Computed values

We ran r2SCAN+rVV10 on a freestanding Hf0.5Zr0.5O2 membrane with (111) faces and 5 cation layers, derived from the centrosymmetric Pbcn polymorph (indexed on a 4.9 × 5.7 × 5.2 Å cell, Hf and Zr in alternate planes, with 2 × (O replaced by NH) on each face per 48 Å² cell) (remark: not checked against measurements; the bare film is only metastable; it may have no barrier to the lower form; sensitive to the arrangement of H; only metastable) and found that its ionization potential change ΔI compared with the bare slab (bulk valence band top to vacuum level, both faces averaged) is -0.67 eV. When a free-standing (111) film of 5 cation layers cut from polar orthorhombic (Pca21) ZrO2 (polar axis c, with 1 × (3 O replaced by 2 N) on each face per 46 Å² cell) is calculated with one-shot HSE06 on r2SCAN+rVV10 orbitals and geometries (remark: not checked against measurements), the ionization potential change ΔI compared with the bare slab (bulk valence band top to vacuum level, both faces averaged) is -0.93 eV.